When the gas-phase dissociative electron attachment e⁻ + P(OH)(OiPr)2 → P(OH)(OiPr) + OiPr⁻ is calculated with r2SCAN-D4//ωB97X-D3(BJ) (remark: not checked against measurements), the thermochemical threshold energy at 0 K is 2.10 eV.
When the gas-phase dissociative electron attachment e⁻ + Ti(OtBu)4 → Ti(OtBu)3 + OtBu⁻ is calculated with PBE0-D3(BJ)//ωB97X-D3(BJ) (remark: not checked against measurements), the thermochemical threshold energy at 0 K is 2.41 eV.
We ran CCSD(T)//ωB97X-D3(BJ) on the gas-phase dissociative electron attachment e⁻ + ZnCpCl → ZnCp + Cl⁻ (remark: not checked against measurements) and found that its thermochemical threshold energy at 0 K is 0.88 eV.
We ran CCSD(T)//ωB97X-D3(BJ) on the gas-phase dissociative electron attachment e⁻ + VCl3(SMe) → VCl2(SMe)⁻ + Cl (remark: not checked against measurements; a large triples correction) and found that its thermochemical threshold energy at 0 K is 1.16 eV.
When the gas-phase dissociative electron attachment e⁻ + Ge(NH2)(dmamp) → Ge(dmamp)⁻ (rearranged) + NH2 (dmamp: 1-dimethylamino-2-methyl-2-propoxo) is calculated with PBE0-D3(BJ)//ωB97X-D3(BJ) (remark: not checked against measurements), the thermochemical threshold energy at 0 K is 3.20 eV.
When the gas-phase dissociative electron attachment e⁻ + Co(CF3)(CO)3 → Co(CO)3 + CF3⁻ is calculated with B2GP-PLYP-D3(BJ)//ωB97X-D3(BJ) (remark: not checked against measurements; the double hybrid and the other functionals disagree; a ground state's spin is unsure; spin-contaminated), the thermochemical threshold energy at 0 K is 1.27 eV.
We ran CCSD(T)//ωB97X-D3(BJ) on the gas-phase dissociative electron attachment e⁻ + HfCp(OMe) → Hf(OMe) + Cp⁻ (remark: not checked against measurements) and found that its thermochemical threshold energy at 0 K is 2.47 eV.
When the gas-phase dissociative ionization e⁻ + PhNMe2 → Ph + NMe2⁺ (rearranged) + 2 e⁻ (parent molecule: N,N-dimethylaniline) is calculated with CCSD(T)//ωB97X-D3(BJ), the thermochemical threshold energy at 0 K is 9.74 eV.
When the gas-phase dissociative ionization e⁻ + TiCl3(hfac) → TiCl2(hfac) + Cl⁺ + 2 e⁻ (hfac: hexafluoroacetylacetonato) is calculated with ωB97M-V//ωB97X-D3(BJ) (remark: not checked against measurements), the thermochemical threshold energy at 0 K is 15.84 eV.
When the gas-phase ion-pair formation e⁻ + NbCl4(SMe) → NbCl3(SMe)⁺ + Cl⁻ + e⁻ is calculated with CCSD(T)//ωB97X-D3(BJ) (remark: not checked against measurements; some of this molecule's thresholds have a large triples correction), the thermochemical threshold energy at 0 K is 6.89 eV.
We ran CCSD(T)//ωB97X-D3(BJ) on the gas-phase dissociative electron attachment e⁻ + Si(nBu)F3 → Si(nBu)F2⁻ + F (remark: not checked against measurements) and found that its thermochemical threshold energy at 0 K is 5.46 eV.
We ran B2GP-PLYP-D3(BJ)//ωB97X-D3(BJ) on the gas-phase dissociative electron attachment e⁻ + La(iPr-fmd)3 → La(iPr-fmd)2⁻ + iPr-fmd (iPr-fmd: N,N'-diisopropylformamidinato) (remark: not checked against measurements) and found that its thermochemical threshold energy at 0 K is 5.08 eV.
We ran CCSD(T)//ωB97X-D3(BJ) on the gas-phase dissociative electron attachment e⁻ + ZnH(OSiMe3) → Zn(OSiMe3)⁻ + H (remark: not checked against measurements) and found that its thermochemical threshold energy at 0 K is 1.53 eV.
We ran r2SCAN-D4//ωB97X-D3(BJ) on the gas-phase dissociative ionization e⁻ + Si(OMe)3(acac) → Si(OMe)3 + acac⁺ (rearranged) + 2 e⁻ (acac: acetylacetonato) (remark: not checked against measurements) and found that its thermochemical threshold energy at 0 K is 12.62 eV.
We ran PBE0-D3(BJ)//ωB97X-D3(BJ) on the gas-phase ion-pair formation e⁻ + WCl5(thf) → WCl4(thf)⁺ + Cl⁻ + e⁻ (thf: tetrahydrofuran) (remark: not checked against measurements) and found that its thermochemical threshold energy at 0 K is 6.50 eV.
We ran CCSD(T)//ωB97X-D3(BJ) on the gas-phase dissociative electron attachment e⁻ + SnEtCl3 → SnEtCl2⁻ + Cl (remark: not checked against measurements) and found that its thermochemical threshold energy at 0 K is 0.66 eV.
We ran ωB97M-V//ωB97X-D3(BJ) on the reaction ScCl2(NiPr2)(g) + e⁻ → ScCl(NiPr2)⁺(g, rearranged) + Cl⁻(g) + e⁻ (remark: not checked against measurements) and found that its thermochemical threshold energy at 0 K is 7.40 eV.
We ran PBE0-D3(BJ)//ωB97X-D3(BJ) on the gas-phase dissociative ionization e⁻ + TiCp(NMe2)3 → TiCp(NMe2)2 + NMe2⁺ (rearranged) + 2 e⁻ (remark: not checked against measurements) and found that its thermochemical threshold energy at 0 K is 8.51 eV.
When the gas-phase dissociative electron attachment e⁻ + SiCl3(iPr-amd) → SiCl3 + iPr-amd⁻ (iPr-amd: N,N'-diisopropylacetamidinato) is calculated with ωB97M-V//ωB97X-D3(BJ) (remark: not checked against measurements), the thermochemical threshold energy at 0 K is 2.47 eV.
When the gas-phase dissociative electron attachment e⁻ + CoH(cod) → Co(cod) + H⁻ (cod: 1,5-cyclooctadiene) is calculated with r2SCAN-D4//ωB97X-D3(BJ) (remark: not checked against measurements; a ground state's spin is unsure), the thermochemical threshold energy at 0 K is 1.82 eV.
We ran ωB97M-V//ωB97X-D3(BJ) on the gas-phase dissociative ionization e⁻ + Hf(NMe2)(OMe) → Hf(OMe) + NMe2⁺ (rearranged) + 2 e⁻ (remark: not checked against measurements) and found that its thermochemical threshold energy at 0 K is 9.57 eV.
When the gas-phase reaction ZrCl3(hmds) + e⁻ → ZrCl3⁻ + hmds (hmds: bis(trimethylsilyl)amido) is calculated with B2GP-PLYP-D3(BJ)//ωB97X-D3(BJ) (remark: not checked against measurements; a ground state's spin is unsure; spin-contaminated), the thermochemical threshold energy at 0 K is 3.64 eV.
When the gas-phase dissociative electron attachment e⁻ + Ni(OH)(iPr-amd) → Ni(iPr-amd) + OH⁻ (iPr-amd: N,N'-diisopropylacetamidinato) is calculated with B2GP-PLYP-D3(BJ)//ωB97X-D3(BJ) (remark: not checked against measurements), the thermochemical threshold energy at 0 K is 1.67 eV.
We ran B2GP-PLYP-D3(BJ)//ωB97X-D3(BJ) on the gas-phase dissociative electron attachment e⁻ + CoCp(chd) → Co(chd) + Cp⁻ (chd: 1,3-cyclohexadiene) (remark: not checked against measurements; the double hybrid and the other functionals disagree; a ground state's spin is unsure; spin-contaminated) and found that its thermochemical threshold energy at 0 K is 4.09 eV.
When the gas-phase dissociative ionization e⁻ + HfF(NMe2)2 → HfF(NMe2) + NMe2⁺ (rearranged) + 2 e⁻ is calculated with ωB97M-V//ωB97X-D3(BJ) (remark: not checked against measurements), the thermochemical threshold energy at 0 K is 9.48 eV.
We ran CCSD(T)//ωB97X-D3(BJ) on the gas-phase dissociative ionization e⁻ + GeMe3(NHMe) → GeMe3 + NHMe⁺ (rearranged) + 2 e⁻ (remark: not checked against measurements) and found that its thermochemical threshold energy at 0 K is 9.54 eV.
We ran r2SCAN-D4//ωB97X-D3(BJ) on the gas-phase dissociative electron attachment e⁻ + CoCp(C2Me2) → CoCp⁻ + MeC≡CMe (C2Me2: 2-butyne) (remark: not checked against measurements; a ground state's spin is unsure; a structure keeps a stray imaginary mode) and found that its thermochemical threshold energy at 0 K is 1.47 eV.
We ran B2GP-PLYP-D3(BJ)//ωB97X-D3(BJ) on the gas-phase ion-pair formation e⁻ + MnCp(CO)2(NCMe) → MnCp(CO)(NCMe)⁻ (rearranged) + CO⁺ + e⁻ (NCMe: acetonitrile) (remark: not checked against measurements; the double hybrid and the other functionals disagree; a ground state's spin is unsure) and found that its thermochemical threshold energy at 0 K is 16.38 eV.
We ran ωB97M-V//ωB97X-D3(BJ) on the gas-phase dissociative electron attachment e⁻ + Cu(thd)2 → Cu(thd)⁻ + thd (thd: 2,2,6,6-tetramethyl-3,5-heptanedionato) (remark: not checked against measurements) and found that its thermochemical threshold energy at 0 K is 2.83 eV.
We ran CCSD(T)//ωB97X-D3(BJ) on the gas-phase dissociative electron attachment e⁻ + SiCl3(NEt2) → SiCl2(NEt2)⁻ + Cl (remark: not checked against measurements) and found that its thermochemical threshold energy at 0 K is 2.45 eV.
We ran ωB97M-V//ωB97X-D3(BJ) on the gas-phase dissociative ionization e⁻ + Fe(CO)4(NMe3) → Fe(CO)3(NMe3) + CO⁺ + 2 e⁻ (remark: not checked against measurements; the double hybrid and the other functionals disagree) and found that its thermochemical threshold energy at 0 K is 15.17 eV.
When the gas-phase dissociative electron attachment e⁻ + InMe2(tBu) → InMe2⁻ + tBu is calculated with CCSD(T)//ωB97X-D3(BJ) (remark: not checked against measurements), the thermochemical threshold energy at 0 K is 0.98 eV.